First-principles data

Crystal; Case; Method; Remark; Hf(film)–Ru(electrode) contacts per unit interface area [per nm²]; d_min(Hf_film–Ru_electrode) [Å]; Mean interfacial bond length between film Hf and electrode Ru [Å]
short-circuited Ru(0001)/Hf0.5Zr0.5O2(111)/Ru(0001) capacitor with a polar Pca2_1 film; 6 cation planes thick, ordered alloy, hcp Ru strained to fit the film, abrupt single-domain model, polarization counted from cubic fluorite, with 1/4 O removed for each outermost cation at its top interface, polarized toward the top interface, at the interface that the polarization points toward; r2SCAN+rVV10; not checked against measurements; 17.7; 2.87; 3.31